According to r2SCAN+rVV10 with HSE06 band edges, a tellurium atom occupying an antimony lattice site in Al2Cs3Sb3 (P21/m, no. 11) (site 2e, (x, y, z) = (0.68, 0.25, 0.27), μ limit with the lowest defect E_form) (remark: further charges may be stable) has a ΔHf (EF = E_VBM + Eg/2) of 0.23 eV.